DFT results

formula	space group	method	result
Mg2VPt9	P4/mmm	r²SCAN	Bader partial charge averaged over Mg sites 1.66 e; Bader partial charge averaged over V sites 1.45 e; Bader partial charge averaged over Pt sites -0.53 e
Fe$_{2}$RuGa	P4/mmm	r²SCAN	Bader partial charge averaged over Fe sites 0.28 e; Bader partial charge averaged over Ru sites -0.67 e; Bader partial charge averaged over Ga sites 0.12 e
BaSnS2	P21/c	r2SCAN+rVV10	Bader partial charge averaged over Ba sites 1.48 e; Bader partial charge averaged over Sn sites 0.91 e; Bader partial charge averaged over S sites -1.20 e
RbNa3(NO3)4	R32	r²SCAN	Bader partial charge averaged over Rb sites 0.90 e; Bader partial charge averaged over Na sites 0.91 e; Bader partial charge averaged over N sites 0.91 e; Bader partial charge averaged over O sites -0.60 e
Cs$_{3}$Ge$_{2}$BO$_{7}$	C2/c	r²SCAN	Bader partial charge averaged over Cs sites 0.87 e; Bader partial charge averaged over Ge sites 2.43 e; Bader partial charge averaged over B sites 2.44 e; Bader partial charge averaged over O sites -1.41 e
La$_{3}$Ag$_{2}$N	Cmmm	r²SCAN	Bader partial charge averaged over La sites 1.24 e; Bader partial charge averaged over Ag sites -0.95 e; Bader partial charge averaged over N sites -1.82 e
Cs$_{2}$HgPuCl$_{6}$	Pmmn	r2SCAN+rVV10	Bader partial charge averaged over Cs sites 0.90 e; Bader partial charge averaged over Hg sites 0.09 e; Bader partial charge averaged over Pu sites 2.21 e; Bader partial charge averaged over Cl sites -0.68 e
YHgTl	P$\bar{3}$m1	r²SCAN	Bader partial charge averaged over Y sites 1.65 e; Bader partial charge averaged over Hg sites -0.88 e; Bader partial charge averaged over Tl sites -0.78 e
Mn$_{2}$PdAu$_{2}$	C2/m	r²SCAN	Bader partial charge averaged over Mn sites 0.91 e; Bader partial charge averaged over Pd sites -0.44 e; Bader partial charge averaged over Au sites -0.70 e
Y$_{2}$MgS$_{4}$	Cmc2$_{1}$	r²SCAN	Bader partial charge averaged over Y sites 2.04 e; Bader partial charge averaged over Mg sites 1.71 e; Bader partial charge averaged over S sites -1.45 e
Mg$_{2}$Pd$_{3}$Ga	Cmmm	r²SCAN	Bader partial charge averaged over Mg sites 1.59 e; Bader partial charge averaged over Pd sites -1.21 e; Bader partial charge averaged over Ga sites 0.44 e
C$_{4}$H$_{7}$N$_{3}$O$_{6}$	P2$_{1}$/c	r2SCAN+rVV10	Bader partial charge averaged over C sites 0.76 e; Bader partial charge averaged over H sites 0.22 e; Bader partial charge averaged over O sites -0.71 e; Bader partial charge averaged over N sites -0.11 e
NbS$_{2}$Br$_{2}$	C2/m	r2SCAN+rVV10	Bader partial charge averaged over Nb sites 1.76 e; Bader partial charge averaged over S sites -0.34 e; Bader partial charge averaged over Br sites -0.54 e
Tl$_{2}$AgYCl$_{6}$	P2$_{1}$/c	r2SCAN+rVV10	Bader partial charge averaged over Tl sites 0.77 e; Bader partial charge averaged over Ag sites 0.65 e; Bader partial charge averaged over Y sites 2.16 e; Bader partial charge averaged over Cl sites -0.73 e
Y6C3Cl5	C2/m	r²SCAN	Bader partial charge averaged over Y sites 1.84 e; Bader partial charge averaged over C sites -2.34 e; Bader partial charge averaged over Cl sites -0.81 e
NaMnTiS$_{4}$	P2/m	r²SCAN	Bader partial charge averaged over Na sites 0.87 e; Bader partial charge averaged over Mn sites 1.35 e; Bader partial charge averaged over Ti sites 1.87 e; Bader partial charge averaged over S sites -1.02 e
Sr$_{3}$InRhO$_{6}$	R$\bar{3}$c	r²SCAN	Bader partial charge averaged over Sr sites 1.59 e; Bader partial charge averaged over In sites 1.79 e; Bader partial charge averaged over Rh sites 1.21 e; Bader partial charge averaged over O sites -1.30 e
BaRh$_{2}$O$_{6}$	P$\bar{3}$1m	r²SCAN	Bader partial charge averaged over Ba sites 1.72 e; Bader partial charge averaged over Rh sites 1.82 e; Bader partial charge averaged over O sites -0.89 e
KTl$_{2}$AlF$_{6}$	Fm$\bar{3}$m	r²SCAN	Bader partial charge averaged over K sites 0.88 e; Bader partial charge averaged over Tl sites 0.89 e; Bader partial charge averaged over Al sites 2.63 e; Bader partial charge averaged over F sites -0.88 e
MgMnHfS$_{4}$	Imma	r²SCAN	Bader partial charge averaged over Mg sites 1.68 e; Bader partial charge averaged over Mn sites 1.31 e; Bader partial charge averaged over Hf sites 2.30 e; Bader partial charge averaged over S sites -1.32 e
BaSrPdAu	Amm2	r²SCAN	Bader partial charge averaged over Ba sites 1.18 e; Bader partial charge averaged over Sr sites 1.33 e; Bader partial charge averaged over Pd sites -1.25 e; Bader partial charge averaged over Au sites -1.27 e
Ta$_{3}$Fe$_{8}$Pt	R3m	r²SCAN	Bader partial charge averaged over Ta sites 1.05 e; Bader partial charge averaged over Fe sites -0.24 e; Bader partial charge averaged over Pt sites -1.19 e
Zr$_{2}$PdAu$_{3}$Al$_{2}$	P3m1	r²SCAN	Bader partial charge averaged over Zr sites 1.78 e; Bader partial charge averaged over Pd sites -1.53 e; Bader partial charge averaged over Au sites -1.77 e; Bader partial charge averaged over Al sites 1.64 e
RaPt$_{2}$O$_{6}$	P$\bar{3}$1m	r²SCAN	Bader partial charge averaged over Ra sites 1.75 e; Bader partial charge averaged over Pt sites 1.82 e; Bader partial charge averaged over O sites -0.90 e
Ta$_{6}$Mo$_{5}$Si	Immm	r²SCAN	Bader partial charge averaged over Ta sites 0.64 e; Bader partial charge averaged over Mo sites -0.56 e; Bader partial charge averaged over Si sites -1.05 e
RuRh$_{3}$Al$_{4}$	Pmmm	r²SCAN	Bader partial charge averaged over Ru sites -2.31 e; Bader partial charge averaged over Rh sites -2.02 e; Bader partial charge averaged over Al sites 2.10 e
PaOSeI	R3m	r2SCAN+rVV10	Bader partial charge averaged over Pa sites 2.48 e; Bader partial charge averaged over O sites -1.22 e; Bader partial charge averaged over Se sites -0.81 e; Bader partial charge averaged over I sites -0.46 e
Ba$_{2}$Ca$_{6}$Mg	C2/m	r²SCAN	Bader partial charge averaged over Ba sites 0.62 e; Bader partial charge averaged over Ca sites 0.05 e; Bader partial charge averaged over Mg sites -1.52 e
Tl$_{4}$SnS$_{3}$	P4/ncc	r2SCAN+rVV10	Bader partial charge averaged over Tl sites 0.51 e; Bader partial charge averaged over Sn sites 0.95 e; Bader partial charge averaged over S sites -1.00 e
CsTlMnBr4	P21/m	r2SCAN+U+rVV10	Bader partial charge averaged over Cs sites 0.86 e; Bader partial charge averaged over Tl sites 0.70 e; Bader partial charge averaged over Mn sites 1.27 e; Bader partial charge averaged over Br sites -0.71 e
Cs2NaCrCl6	Fm-3m	r2SCAN+U+rVV10	Bader partial charge averaged over Cs sites 0.87 e; Bader partial charge averaged over Na sites 0.89 e; Bader partial charge averaged over Cr sites 1.69 e; Bader partial charge averaged over Cl sites -0.72 e
CaPdAl$_{9}$	P6$_{3}$/mmc	r²SCAN	Bader partial charge averaged over Ca sites 1.39 e; Bader partial charge averaged over Pd sites -4.10 e; Bader partial charge averaged over Al sites 0.30 e